r²SCAN+rVV10//rev-vdW-DF2 run on reaction Ir(cod)(Cp)* → Ir(cyclo[CCH2CH2CHCHCH2CH2CH])(Cp)* + H* on Ir(111) precovered with 5.6 NH per nm², 1.61 nm² cell, cod: 1,5-cyclooctadiene (remark: the same calculation in rev-vdW-DF2 missed its lab check on clean surfaces' barriers; the layer has a lower arrangement that the search missed; the layer rearranges into a higher form than its reference, and a lower one may exist; the search may have missed a lower arrangement of the layer; it binds differently on the clean surface) finished: change in transition-state energy from the clean surface, with both energies relative to the gas = 1.31 eV
RPBE on r²SCAN+rVV10 geometries run on short-circuited W(110)/wurtzite Al0.67Sc0.33N(0001)/W(110) capacitor, 8 cation planes thick, ordered alloy with zigzag chains of the rarer cation, bcc W strained to fit the film, abrupt single-domain model, with 1 N added for each outermost cation at its top interface, polarized away from the top interface (remark: not checked against measurements; an electrode reconstructed; includes any change in the interface's reconstruction) finished: energy relative to the stoichiometric interface (N2 reference at 0 K, uncorrected) = -0.03 eV per N added
PBEsol on HSE06 geometries run on HfO2 [Pca21], Al on Hf's site next to a vacancy of O, charge +2, spin 1/2, on the O site with 4 Hf at a mean 2.18 Å, about C1 symmetry (remark: the electron may be partly the host's own) finished: N↑ − N↓ summed over all Al atoms = -0.01 electrons, N↑ − N↓ summed over all Hf atoms = -0.01 electrons, N↑ − N↓ summed over all O atoms = 1.02 electrons
LC-ωPBE-D3(BJ)/SMD//B3LYP-D4 with no outer waters run on the aqueous conversion of [Sr(C6H4O2)(OH)(H2O)6]⁻ (distorted capped square antiprismatic, singlet, ligand bound by 2 phenolic O) to [Sr(C6H4O2)(OH)(H2O)4]⁻ (capped trigonal prismatic, singlet, ligand bound by 2 phenolic O), balanced by liquid water; ligand, in any protonation state: catecholate (remark: not checked against measurements) finished: change in standard Gibbs free energy at 25 °C = 3.0 kJ/mol
HISS run on H atom in an interstitial position near the boundary between orthorhombic HfO2(100) and amorphous SiO2, 4.0 Å into the orthorhombic HfO2 from interface 2, bonded to 1 O at charge +1, bonded to 3 Hf at charge -2, Fermi level at the VBM of orthorhombic HfO2, against H2 molecules (remark: one site in one model; its depth differs with its charge; not checked against measurements) finished: defect formation energy in charge state -2 = 12.52 eV
LAK on r²SCAN geometries run on non-crystalline Ga-Zn oxide of metal composition Ga:Zn = 2:1, O atom (bonded to 1 Ga and 2 Zn; 2.95 Å from the defect) at an O vacancy (charge +2; the missing O was bonded to 2 Ga and 2 Zn; nearest metals Ga at 2.2 Å, Zn at 2.4 Å, Ga at 2.4 Å, Zn at 2.7 Å and Zn at 2.8 Å) (remark: such values missed their lab check; a learned potential made the glass) finished: NQCC C_Q for ¹⁷O = 4.07 MHz
HSE06 on r²SCAN geometries run on amorphous multicomponent oxide with In, Ga and Zn cations in a mole ratio of 1:1:4, O atom (bonded to 2 In and 2 Zn; 3.10 Å from the defect) at interstitial H (charge -1; as a hydroxyl; nearest metals Zn at 2.5 Å, In at 2.6 Å, Zn at 2.9 Å, In at 2.9 Å and Zn at 3.4 Å) (remark: such values missed their lab check; a learned potential made the glass; metals trap two of the electrons, and in HSE06 such forms are almost never as stable as charge +1; includes a lasting rearrangement of the glass) finished: NQCC C_Q for ¹⁷O = 3.64 MHz
RPBE on r²SCAN geometries run on MoC [P-6m2], bismuth substitutional on carbon, rich limits set by the pure elements or spontaneous vacancies, ignoring other compounds (remark: not checked against measurements) finished: heat of solution of bulk bismuth at the Mo-rich limit = 9.45 eV, heat of solution of bulk bismuth at the C-rich limit = 9.82 eV